{"formula": "tetragonal Ru2NbTi", "sg": "No. 123", "xc": "DFT (r2SCAN)", "cell parameter a [Å]": 3.075, "unit-cell parameter c [Å]": 12.75}